Compound	Case	Method	Remark	Result
clean Mo(110)	reaction SiH3(NiPr2) → SiH2(NiPr2)* + H* (SiH3(NiPr2) = (diisopropylamino)silane) at a full inhibitor layer of aniline (bound by aniline → C6H6N* + ½ H2; 2.6 per nm²), 10 Pa gas pressure, 1.54 nm² cell	transition-state theory on optB88-vdW//r2SCAN+rVV10	not checked against measurements; a product has no bond to the surface, and might desorb; other bonds change too; with estimated vibrations	log10 of the net rate per site in s⁻¹, ignoring competing reactions (150 °C) -11.0; log10 of the net rate per site in s⁻¹, ignoring competing reactions (250 °C) -9.2; log10 of the net rate per site in s⁻¹, ignoring competing reactions (350 °C) -8.0
wurtzite ZnO co-doped with Na (8.33% of cation sites) and In (8.33% of cation sites)	zero stress, single Zn40Na4In4O48 SQS, monodomain state	r2SCAN+rVV10	-	clamped-ion piezoelectric constant e33 -0.55 C/m²; internal-strain part of the piezoelectric constant e33 1.99 C/m²; clamped-ion elastic constant C33 284 GPa
the gas-phase reaction CH2CHCCH → CH2CCCH + H	-	PBE0-D3(BJ)	-	reaction enthalpy at 298 K 393.0 kJ/mol; reaction entropy at 298 K and 1 bar 124 J/(mol K)
cleavage of the SiFCl2–Br bond in gas-phase SiFCl2Br	-	ωB97M-V//ωB97X-D3(BJ)	not checked against measurements	bond dissociation energy at 0 K 4.03 eV
aqueous [Cd(NO3)2(H2O)4] complex	pentagonal bipyramidal, singlet, ligand bound by 3 O; ligand, in any protonation state: nitrate	B3LYP-D4/C-PCM with no outer waters	-	highest harmonic wavenumber 3828 cm-1
adsorbed SiHCl3 on a bare β-Ga2O3 (010) surface	coverage 0.73 × 10¹⁴ cm⁻², molecular state	rev-vdW-DF2//r2SCAN+rVV10	not checked against measurements; the surface is metastable, as it has a lower form; at best metastable, as a reacted form is lower in r2SCAN+rVV10	adsorption energy (negative if bound) -1.61 eV
Pca2₁ Hf0.5Zr0.5O2 with 6.25% Gd on cation sites, compensated by vacancies on 1.56% of O sites	epitaxially strained to the (111) plane of the polar phase at +3% biaxial strain, in its own lowest-energy orientation, single Hf15Zr15Gd2O63 SQS	r2SCAN	not checked against measurements	energy relative to the polar Pca21 film 0.0 meV per formula unit
InAs:Ge (F-43m, N_Ge = 5.6×10²⁰ cm⁻³, 3.12% of In sites)	neutral dopant repeated periodically, cell clamped at the dopant-free r2SCAN+rVV10 lattice, SO coupling ignored	TASK on r2SCAN geometries	the same calculation in HSE06 missed its lab check	computed change in the band gap (undoped host with as many electrons in jellium) -0.020 eV
surface reaction chain-C6(ads) → CCCC(ads) + C2(ads) on the Si-terminated (10-12) surface of TaSi2	chain-C6: a chain of bare carbon atoms	harmonic transition-state theory on r2SCAN+rVV10//rev-vdW-DF2	the same calculation in rev-vdW-DF2 missed its lab check on barriers	log10 of the forward rate constant in s⁻¹ (200 °C) -0.6; log10 of the forward rate constant in s⁻¹ (300 °C) 1.9; log10 of the forward rate constant in s⁻¹ (400 °C) 3.7; log10 of the backward rate constant in s⁻¹ (300 °C, per site at unit coverages) 1.4
tetragonal perovskite BaO3Ti	substitutional Si on the O site, at the 1b Wyckoff position with 2 Ti nearest neighbours, average distance 2.05 Å	DD-RSH-CAM	the perfect host is probably unstable at 0 K; this charge state isn't settled	distance from the Si atom to its nearest neighbour, Ti (charge -2) 2.21 Å; displacement of the Si atom from the lattice site (charge -2) 0.13 Å
a-In–Ga–Zn–O with cation ratio In:Ga:Zn = 2:1:2	O atom (neighbours In at 2.08 Å (which has 5 O), In at 2.11 Å (5 O), In at 2.11 Å (6 O)), defect-free quenched configuration #2	LAK ΔSCF on r2SCAN geometries	not checked against measurements; a learned potential made the glass	core-level O 1s binding-energy shift (relative to its element's mean in the defect-free film) -0.62 eV
gas-phase reaction Mg(OiPr)2 → Mg(OiPr) + OiPr	-	a collision-limit estimate on ωB97M(2)//PBE0-D3(BJ)	not checked against measurements	log10 of an upper bound on the high-pressure rate constant in s⁻¹ (200 °C) -23.8; log10 of an upper bound on the high-pressure rate constant in s⁻¹ (300 °C) -16.3; log10 of an upper bound on the high-pressure rate constant in s⁻¹ (400 °C) -11.0